We ran optB86b-vdW on a 5-layer stack of BN in Ab Bc Ab Bc Cb stacking (registry given bottom first, anions in caps) (remark: not checked against measurements) and found that its van der Waals gap between the facing atomic planes of layers 1 and 2 from the bottom is 3.258 Å, its van der Waals gap between the facing atomic planes of layers 2 and 3 from the bottom is 3.247 Å, its van der Waals gap between the facing atomic planes of layers 3 and 4 from the bottom is 3.248 Å and its van der Waals gap between the facing atomic planes of layers 4 and 5 from the bottom is 3.275 Å.

We ran r²SCAN+rVV10 on a 4-layer stack of H-MoTe2 in AbA CaC BcB CbC stacking (sites lettered from the bottom, anions in capitals) and found that its van der Waals gap between the facing atomic planes of layers 1 and 2 from the bottom is 3.567 Å, its van der Waals gap between the facing atomic planes of layers 2 and 3 from the bottom is 3.564 Å and its van der Waals gap between the facing atomic planes of layers 3 and 4 from the bottom is 3.528 Å.

When a stack of MoSe2, WSe2 and MoSe2 (bottom to top) in AbA CaC AcA stacking (sites lettered from the bottom, anions in capitals, strained to a common lattice) is calculated with r²SCAN+rVV10 (remark: not checked against measurements), the van der Waals gap between the facing atomic planes of layers 1 and 2 from the bottom is 3.265 Å and the van der Waals gap between the facing atomic planes of layers 2 and 3 from the bottom is 3.261 Å.

When WS2 (4 ML, layer sequence AbA BcB AbA BcB) (registry given bottom first, anions in caps) is calculated with r²SCAN+rVV10, the van der Waals gap between the facing atomic planes of layers 1 and 2 from the bottom is 3.129 Å, the van der Waals gap between the facing atomic planes of layers 2 and 3 from the bottom is 3.122 Å and the van der Waals gap between the facing atomic planes of layers 3 and 4 from the bottom is 3.131 Å.

We ran r²SCAN+rVV10 on a 3-layer stack of MoSi2N4 in AbBcBbA CaAbAaC AcCbCcA stacking (registry given bottom first, anions in caps) and found that its van der Waals gap between the facing atomic planes of layers 1 and 2 from the bottom is 2.994 Å and its van der Waals gap between the facing atomic planes of layers 2 and 3 from the bottom is 2.898 Å.

When a stack of α-In2Se3 (fourfold side down), α-In2Se3 (fourfold side up) and α-In2Se3 (fourfold side down) (bottom to top) in AbBcA CaBbC AbBcA stacking (registry given bottom first, anions in caps) is calculated with rev-vdW-DF2 (remark: not checked against measurements), the van der Waals gap between the facing atomic planes of layers 1 and 2 from the bottom is 3.010 Å and the van der Waals gap between the facing atomic planes of layers 2 and 3 from the bottom is 2.955 Å.

When a 3-layer stack of InSe in AbbA CaaC AbbA stacking (sites lettered from the bottom, anions in capitals) is calculated with DFT-LDA (remark: not checked against measurements), the van der Waals gap between the facing atomic planes of layers 1 and 2 from the bottom is 2.873 Å and the van der Waals gap between the facing atomic planes of layers 2 and 3 from the bottom is 2.873 Å.

When a 5 ML film of WSe2 with layer sequence (AbA)(BcB)(CaC)(AbA)(BcB) (registry given bottom first, anions in caps) is calculated with r²SCAN+rVV10, the van der Waals gap between the facing atomic planes of layers 1 and 2 from the bottom is 3.278 Å, the van der Waals gap between the facing atomic planes of layers 2 and 3 from the bottom is 3.270 Å, the van der Waals gap between the facing atomic planes of layers 3 and 4 from the bottom is 3.270 Å and the van der Waals gap between the facing atomic planes of layers 4 and 5 from the bottom is 3.277 Å.

When a 5-layer stack of MoS2 in AbA BcB CaC BcB AbA stacking (registry given bottom first, anions in caps) is calculated with r²SCAN+rVV10, the van der Waals gap between the facing atomic planes of layers 1 and 2 from the bottom is 3.101 Å, the van der Waals gap between the facing atomic planes of layers 2 and 3 from the bottom is 3.093 Å, the van der Waals gap between the facing atomic planes of layers 3 and 4 from the bottom is 3.093 Å and the van der Waals gap between the facing atomic planes of layers 4 and 5 from the bottom is 3.101 Å.

When a 4-layer stack of WSi2N4 in AbBcBbA BcCaCcB CaAbAaC AbBcBbA stacking (registry given bottom first, anions in caps) is calculated with r²SCAN+rVV10, the van der Waals gap between the facing atomic planes of layers 1 and 2 from the bottom is 2.996 Å, the van der Waals gap between the facing atomic planes of layers 2 and 3 from the bottom is 2.992 Å and the van der Waals gap between the facing atomic planes of layers 3 and 4 from the bottom is 2.996 Å.

When a 3-layer stack of GaS in AbbA CaaC AccA stacking (registry given bottom first, anions in caps) is calculated with DFT-LDA (remark: not checked against measurements), the van der Waals gap between the facing atomic planes of layers 1 and 2 from the bottom is 3.009 Å and the van der Waals gap between the facing atomic planes of layers 2 and 3 from the bottom is 3.054 Å.

We ran DFT-LDA on a stack of α-In2Se3-type Ga2Se3 (fourfold side down), α-In2Se3-type Ga2Se3 (fourfold side down) and α-In2Se3-type Ga2Se3 (fourfold side up) (bottom to top) in AbBcA BaAcB AcBbA stacking (registry given bottom first, anions in caps) (remark: not checked against measurements; rough, as the gap is nearly or fully closed) and found that its van der Waals gap between the facing atomic planes of layers 1 and 2 from the bottom is 3.047 Å and its van der Waals gap between the facing atomic planes of layers 2 and 3 from the bottom is 2.900 Å.

We ran DFT-LDA on a stack of MoS2, MoS2 and WS2 (bottom to top) in AbA CaC BcB stacking (bottom-up stacking notation, uppercase anions, strained into a commensurate 1×1 cell) (remark: not checked against measurements) and found that its van der Waals gap between the facing atomic planes of layers 1 and 2 from the bottom is 2.890 Å and its van der Waals gap between the facing atomic planes of layers 2 and 3 from the bottom is 2.913 Å.